Within r²SCAN, Mo on B's site in cubic BAs [F-43m] (neutral, 1 unpaired electron) (remark: rough, as its electronic state depends on the k-points) is found to have an on-site force constant of Mo (softest direction) of 23.1 eV/Å², an on-site force constant of Mo (intermediate direction) of 23.7 eV/Å² and an on-site force constant of Mo (stiffest direction) of 23.8 eV/Å².